Computed values

At the PET-OMAD, anharmonic (SCPH), static frequency at 300 K, on a structure that the potential relaxed and DFT didn't level, Mg<sub>2</sub>CdI<sub>6</sub> (space group P4<sub>2</sub>/mnm) (temperature: 300) shows a static frequency of the lowest optical mode at Γ at 300 K by SCPH in a learned potential of 1 cm⁻¹.
According to PET-OMAD, anharmonic (SCPH), static frequency at 300 K, on a structure that the potential relaxed and DFT didn't, Cu2Mg5Cd3Cl18 (space group P321) (temperature: 300) has a static frequency of the lowest optical mode at Γ at 300 K by SCPH in a learned potential of -264 cm⁻¹.